transition-state theory on rev-vdW-DF2//r²SCAN+rVV10 gives the etch step (*Ge)2(*GeH)Ge• + CH3F(g) → (*Ge)2(*GeH)GeF + CH3(g) (the dangling bond taking F from CH3F) on hydrogen-passivated Ge(100)-2×1 surface with one hydrogen atom on each dimer atom (simulation box with 1.28 nm² in-plane area) (remark: r2SCAN+rVV10 missed its lab check on barriers; semilocal DFT tends to lower or remove radicals' barriers) a log10 of the rate of crossing the barrier in s⁻¹ (from the gas at 1 Torr, per free site, 25 °C) of -7.5, a log10 of the rate of crossing the barrier in s⁻¹ (from the gas at 1 Torr, per free site, 250 °C) of -2.4, a log10 of the rate of crossing the barrier in s⁻¹ (from the gas at 1 Torr, per free site, 600 °C) of 0.5, a log10 of the rate constant of crossing the barrier in s⁻¹ (from the adsorbed state, 25 °C) of -1.2 and a log10 of the rate constant of crossing the barrier in s⁻¹ (from the adsorbed state, 250 °C) of 4.9.
LC-ωPBE-D3(BJ)/SMD//B3LYP-D4 gives the aqueous reaction SiH(CH3)2(OSiH3) + H2O → SiH(OH)(CH3)2 + SiH3(OH) (undissociated molecules at 1 mol/L in pure water, no explicit solvent) (remark: checked against only a few measurements) a Gibbs energy of reaction at 25 °C of 9.1 kJ/mol.
r²SCAN+rVV10 predicts that the reaction Si-O + HF → Si-F + H-O of one molecule with one Si-O bond in a-La2Si2O7 (averaged over 2 representative bonds) (remark: barely checked against measurements; a learned potential made the glass; probably about 0.2 eV too low, to judge by coupled cluster on molecules; the search is unsure in glasses with a metal; many such bonds gave no path; the molecule may have easier ways to react; at some sites the attacked bond doesn't fully break) has a transition-state energy (relative to the free gas and the empty glass) of 0.55 eV.
HSE06-D3(BJ)//r²SCAN+rVV10 with a ωB97M-V cluster correction gives the reaction O-H* + ReF6 → O-ReF5* + HF (first ligand exchange) on hydroxylated α-cristobalite SiO2(101) with 4.9 single silanols per nm² (slab model with a 1.63 nm² lateral cell) (remark: r2SCAN+rVV10 missed its lab check on barriers) an activation barrier (from the adsorbed state) of 0.61 eV, a transition-state energy (relative to the separated reactants) of 0.26 eV, a reverse barrier (from the adsorbed products) of 0.58 eV and an overall barrier (largest rise from any state to a later one, desorption included) of 0.61 eV.
r²SCAN+rVV10 predicts that a 5-atom Ni cluster adsorbed on Si(111) whose top Si atoms each carry one CH3 (lowest-energy non-flat-lying structure) (remark: an atom lies within the surface; the lowest form lies wholly beneath the top layer) has a shortest Ni-Ni distance within the cluster of 2.55 Å, a shortest distance to a surface Si atom of 2.22 Å, a net Bader charge on the cluster of -1.66 e and an adhesion energy against the free cluster frozen in this shape (positive if bound) of 15.93 eV.
HISS gives a •N≡Ga3 dangling bond with an added H, near the interface of HfO2 on GaN(0001) (distance from interface 2 1.3 Å, within GaN, (000-1) N-face in contact with HfO2) (remark: one site in one model; shallow levels aren't counted; a lower structure may be missing) a stable charge across the gap of GaN of 0.00 e.
DFT (PBEsol) gives antipolar orthorhombic (Pbca) Hf0.5Zr0.5O2 with Ca on 3.12% of the cation sites and Ta on 6.25% of the cation sites (stress-free, one quasi-random Zr15Hf14Ta2CaO64 cell) (remark: not checked against measurements) a shortest edge of the pseudocubic cell of 5.005 Å, a middle edge of the pseudocubic cell of 5.060 Å and a longest edge of the pseudocubic cell of 5.232 Å.
HSE06 on r²SCAN geometries predicts that an O atom (bonded to 3 Ga at 1.86 to 1.91 Å) in amorphous In-Ga oxide (In:Ga = 1:1) (defect-free, quenched sample 8) (remark: such values missed their lab check; a learned potential made the glass) has a quadrupole coupling C_Q of ¹⁷O of 6.67 MHz.
HSE06 on r²SCAN geometries predicts that a Ga atom (neighbours O at 1.81, 1.86 and 1.88 Å; H at 1.58 Å; nearest metal Ga at 2.90 Å; 1.58 Å from the defect) at an O vacancy holding one H (charge 0; as H on metal; the missing O was bonded to 1 In and 2 Ga; nearest metals Ga at 1.7 Å, In at 2.1 Å, Ga at 2.4 Å, In at 3.0 Å and Ga at 3.6 Å) in amorphous InGaO_x (In/Ga = 1/2) (remark: a learned potential made the glass; it may ionize in a larger cell; this form is never the stable one in HSE06) has a net s spin on the atom (in its PAW sphere) of 0.007 electrons, a net p spin on the atom (in its PAW sphere) of 0.014 electrons and a net d spin on the atom (in its PAW sphere) of 0.003 electrons.
r²SCAN+rVV10 predicts that Fe_2 on TiN(111):F, with F in all sites of the next N layer (most stable configuration found, no reaction with the surface) (remark: this method missed its lab check; rests on an intact structure that is metastable against reacting with the surface; an idealized termination) has a binding energy per atom against isolated adatoms (positive if bound) of 0.61 eV, an energy to detach one atom as an isolated adatom of 1.21 eV, an energy per atom relative to the bulk metal of 3.70 eV and a binding energy per atom against free atoms (positive if bound) of 1.19 eV.
r²SCAN on HSE06 geometries gives Zr-site Al neighboring O-site N in ordered Hf0.5Zr0.5O2 (Pc) (polar orthorhombic phase, Hf and Zr in alternate (001) planes, charge -1, spin 1/2, on the O site with 1 Hf and 2 Zr at a mean 2.11 Å, about C1 symmetry, nucleus: Hf with 6 O at 2.02 to 2.32 Å and 1 N at 2.22 Å, 2.22 Å from the atom with the most spin) (remark: the isotropic part lacks core polarization) an isotropic ¹⁷⁷Hf hyperfine coupling a of -23.1 MHz and an axial ¹⁷⁷Hf hyperfine coupling b (A∥ = a + 2b) of 0.58 MHz.
rev-vdW-DF2 predicts that the reaction HCHO* → HCO* + H* on Ru(0001) precovered with 2.0 CH2CHCHCH2 per nm² (1.02 nm² cell) (remark: this method missed its lab check on clean surfaces' barriers; an adsorbed state may be short-lived) has a reverse activation barrier from the separately adsorbed products of 0.54 eV.
hybrid DFT (HSE06) predicts that a Ga vacancy near the SiO2/GaN(1-100) interface (in GaN, 1.5 Å from interface 2, bonded to 4 N atoms) (remark: one site in one model; the defect moves or rebonds away from this site; this method missed its lab check) has an isotropic N-14 hyperfine coupling of the atom with the most spin (charge state +4) of 31.5 MHz.
RPBE//r²SCAN+rVV10 gives Si0.5Ge0.5(100)-(2×1) with one H per dimer atom, after taking up 3.3 HCl per nm² (periodic surface cell, 1.23 nm² in area) (remark: a rebuilt layer, which a real surface needn't reach; one random arrangement of the alloy; r2SCAN+rVV10 missed its lab check on level shifts) a shift of the vacuum level from the unmodified surface (against the potential deep in the slab) of 0.42 eV.
DFT (r2SCAN) gives an O atom (neighbours Ga at 1.94 Å (which has 4 O), Zn at 2.00 Å (4 O), Zn at 2.02 Å (3 O), Zn at 2.04 Å (4 O); 2.5 Å from the defect) at an O vacancy (charge 0; the missing O was bonded to 2 In and 2 Zn; nearest metals Zn at 1.6 Å, In at 1.9 Å, In at 2.4 Å, Zn at 2.6 Å and Ga at 3.3 Å) in amorphous In-Ga-Zn oxide (In:Ga:Zn = 1:1:2) (remark: not checked against measurements; a learned potential made the glass; with the core hole its sign may differ) an initial-state O 1s binding-energy shift (relative to its element's mean in the defect-free film) of 0.84 eV and an initial-state O 1s binding-energy shift (relative to the same atom without the defect) of 0.39 eV.
r²SCAN+rVV10 predicts that a surface O atom (bonded to 2 H and Hf; donating an H bond to O; 0.2 Å above the adsorbate-free surface's top heavy atom) beside intact adsorbed Cr(CO)6 on hydroxylated monoclinic HfO2(-111), with 2.3 terminal OH and 2.3 bridging OH per nm² (coverage 0.76 per nm²) (remark: a bond of the surface opens) has a bond length O-H of 0.97 Å, a bond length O-Hf of 2.26 Å and a hydrogen-bond length from H to its acceptor (donated to O) of 2.04 Å.